optB88-vdW//rev-vdW-DF2 gives the reaction cyclo[C(CC)CHCHCCHCH]* + O* → cyclo[C(CC)CCHCCHCH]* + OH* on Ru(10-11) (remark: the same calculation in rev-vdW-DF2 missed its lab check) an E_act vs. separately adsorbed reactants of 1.89 eV.

r2SCAN+rVV10//rev-vdW-DF2 gives MoCl* + H* → Mo* + HCl* on Mo(321) (remark: the same calculation in rev-vdW-DF2 missed its lab check; probably too high; only an estimate, as no saddle converged; the top lies below the separated reactants or products) an E_act vs. separately adsorbed reactants of 2.52 eV.